First-principles data

## rhombohedral SrNa2GeI6 (R3)
DFT (PBEsol) results
remark: without LO-TO splitting
top zone-centre optical mode: 153 cm⁻¹

## cubic intermetallic NbRu2Ti (Fm-3m)
vdW-DF-cx results
cell volume per atom: 15.0 Å³/atom

## cubic intermetallic NbRhCu4 (F-43m), at 6 GPa
r²SCAN+rVV10 results
cell volume per atom: 12.2 Å³/atom

## cubic intermetallic MgRhCuSn (F-43m)
HSE03 results
average DOS within approximately ±0.2 eV of the Fermi level: 0.331 states/eV per atom
mean Fermi velocity ⟨v_F⟩: 9.777 10⁵ m/s
shear modulus (VRH average): 39.05 GPa
Young's modulus E in the Hill approximation: 106.0 GPa
c11: 142.2 GPa
c12: 113.8 GPa

## trigonal MoHfSi2C4 (P3m1), +2% equibiaxial strain in (0001), other strain components zero
HSE06 hybrid DFT results
remark: doubtful: the average over energy may be far from the value at the Fermi level itself, and can even change the other way
average DOS within approximately ±0.2 eV of the Fermi level: 0.256 states/eV per atom

## tetragonal intermetallic La2SrIn (P4/mmm)
PBEsol+D3(BJ)+SOC results
theoretical band gap: 0.00 eV

## tetragonal Al5P3As2 (I-4m2)
PBE0 results
theoretical band gap: 2.79 eV

## CdI2-type VTe2, -1.5% (0001) biaxial strain
MS0 results
average DOS within approximately ±0.2 eV of the Fermi level: 0.500 states/eV per atom
mean Fermi velocity ⟨v_F⟩: 3.199 10⁵ m/s
spin polarisation in the vicinity of the Fermi level: 60.99 %
largest atomic spin magnetic moment: 1.575 μB